At the r2SCAN+D3(BJ)-ATM level, Ir substituting for Cu in chalcopyrite CuAlSe2 (I-42d) (1 in 10) shows a net spin magnetisation per cell of 2 Bohr magnetons and a largest single-site spin moment (m_max) of 1.082 Bohr magnetons. At the r2SCAN+rVV10 level, a copper substitutional on germanium (CuGe) (site 2 of 3) in wollastonite-type calcium metagermanate (1 of 6 replaced) shows a net spin magnetisation per cell of 3 Bohr magnetons and a largest single-site spin moment (m_max) of 1.087 Bohr magnetons. At the PBEsol+SOC level, a carbon substitutional on nitrogen (CN) (5-fold site) in magnesium nitride (P63/mmc) (1 of 28 replaced) shows a net spin magnetisation per cell of 1.003 Bohr magnetons, a largest single-site spin moment (m_max) of 0.311 Bohr magnetons and a magnitude of the largest atomic orbital magnetic moment of 0.003 Bohr magnetons. At the mBEEF level, an iron substitutional on aluminum (FeAl) in beta-silver aluminate (1 of 8 replaced) shows a net spin magnetisation per cell of 5 Bohr magnetons and a largest single-site spin moment (m_max) of 4.034 Bohr magnetons. At the HLE16 level, a neutral vacant barium site (VBa) (next to 5 F and 4 O) in Ba2CrO3F (P4/nmm) (28-atom simulation cell) shows a net spin magnetisation per cell of 10 Bohr magnetons and a largest single-site spin moment (m_max) of 3.177 Bohr magnetons. At the GGA-PBEsol level, a neutral vacant strontium site (VSr) in SrPbCdO2Cl2 (Cm) (28-atom simulation cell) (remark: doubtful: the moment doesn't fit the electron count, so bands are partly filled on this k-mesh) shows a net spin magnetisation per cell of 1.863 Bohr magnetons and a largest single-site spin moment (m_max) of 0.307 Bohr magnetons. According to GGA-PBEsol, a zinc substitutional on lithium (ZnLi) in LiBaSb (P63/mmc) (1 of 8 replaced) (remark: doubtful) has a net spin magnetisation per cell of 0.200 Bohr magnetons and a largest single-site spin moment (m_max) of 0.013 Bohr magnetons. At the r2SCAN+D4 level, Sb substituting for Te in Zn3S2Te (P3m1) (1 in 4) (remark: doubtful: the moment doesn't fit the electron count, so bands are partly filled on this k-mesh) shows a net spin magnetisation per cell of 0.556 Bohr magnetons and a largest single-site spin moment (m_max) of 0.132 Bohr magnetons. At the MGGAC level, a selenium substitutional on phosphorus (SeP) in K2NaInP2 (C2/c) (1 of 8 replaced) (remark: doubtful: the moment doesn't fit the electron count, so bands are partly filled on this k-mesh) shows a net spin magnetisation per cell of 0.572 Bohr magnetons and a largest single-site spin moment (m_max) of 0.102 Bohr magnetons. At the LDA level, a mercury substitutional on aluminum (HgAl) (site 2 of 2) in GaAl3N4 (P-4m2) (1 of 24 replaced) shows a net spin magnetisation per cell of 1.001 Bohr magnetons and a largest single-site spin moment (m_max) of 0.113 Bohr magnetons. According to r2SCAN+D3(BJ), a titanium substitutional on yttrium (TiY) in gamma-yttrium disilicate (P21/c) (1 of 8 replaced) has a net spin magnetisation per cell of 1 Bohr magnetons and a largest single-site spin moment (m_max) of 0.789 Bohr magnetons. According to GGA-PBEsol, a fluorine substitutional on oxygen (FO) (3-fold site) in Na2MnTeO6 (R3) (1 of 24 replaced) (remark: doubtful: the moment doesn't fit the electron count, so bands are partly filled on this k-mesh) has a net spin magnetisation per cell of 12.9 Bohr magnetons and a largest single-site spin moment (m_max) of 3.221 Bohr magnetons.